Simulation summary

We ran r²SCAN on monoclinic Mg2Cd3SeTe4 [No. 8] and found that its mean electron mass is 0.15 electron masses.
When Zr2I4BrCl [Pm] is calculated with MS0 (remark: doubtful: it includes the strain energy of another functional's geometry), the energy of formation is -1.34 eV per atom.
When tetragonal La3CuN3 [No. 123] is calculated with MACE-MPA-0 (machine-learned potential), the lowest optical phonon at the zone centre (negative if imaginary) is 73.32 cm⁻¹.
When rhombohedral AgNi2IO6 [No. 146] ((0001) biaxial strain, ε = -1%) is calculated with PBEsol (remark: not the ground state), the largest spin moment on one atom is 1.544 μB, the energy relative to the unstrained cell is 1.782 meV/atom and the mean in-plane stress, positive in tension is -2.504 GPa.
We ran TASK on tetragonal Sr3Cu2Fe2O5Se2 [No. 139] and found that its net moment is 0.70 μB per atom.
We ran PBEsol on rhombohedral Sc2NiAlO6 [No. 146] and found that its density of states within about 0.2 eV of the Fermi level is 0.416 states/eV per atom, its spin polarisation near the Fermi level is 100 % and its largest spin moment on one atom is 0.736 μB.
We ran r²SCAN on Sc4InSnC2 [P-6m2] (on the lattice of Ti4InSnC2) and found that its bulk modulus is 209 GPa.
When monoclinic Sr2GaP2O8F2 [No. 14] is calculated with PBEsol, the lowest optical phonon at the zone centre (negative if imaginary) is 58.29 cm⁻¹.
We ran PET-OMat-S (machine-learned potential) on Fe6InSi [R-3m] and found that its lowest optical phonon at the zone centre (negative if imaginary) is 112.4 cm⁻¹.
When orthorhombic Ti2AuAg [No. 25] is calculated with PBEsol, the density of states within about 0.2 eV of the Fermi level is 1.047 states/eV per atom, the mean Fermi velocity is 2.933 10⁵ m/s, the spin polarisation near the Fermi level is 6.50 %, the largest spin moment on one atom is 0.389 μB and the energy relative to the Pmma structure is 87.95 meV/atom.
We ran r²SCAN on monoclinic Ga4SSe5 [No. 12] (lattice parameters set to In4SSe5 values) and found that its mean distance to the nearest neighbour is 2.454 Å and its mean distance from the Ga site to its 6 nearest neighbours is 2.714 Å.
When orthorhombic PuIn2 [No. 65] ((100) biaxial strain, ε = +0.75%) is calculated with PET-OMat-S (machine-learned potential) (remark: not the ground state), the energy relative to the unstrained cell is 0.562 meV/atom and the mean in-plane stress, positive in tension is 0.478 GPa.
We ran rev-vdW-DF2 on a free-standing 2D crystal of AlSe (aluminum monoselenide) (+2% in-plane biaxial strain) and found that its energy relative to the unstrained cell is 7.032 meV/atom and its mean in-plane stress, positive in tension is 1.749 N/m.
When rhombohedral W2CoNiSi2 [No. 166] (lattice parameters set to Ta2CoNiSi2 values) is calculated with PBEsol, the density of states within about 0.2 eV of the Fermi level is 1.032 states/eV per atom.
When GaBN2 [P3m1] is calculated with PBEsol, the calculated smallest direct gap is 3.319 eV.
When WMo3S6Se2 [Imm2] is calculated with rev-vdW-DF2, the volume is 18.6 Å³ per atom.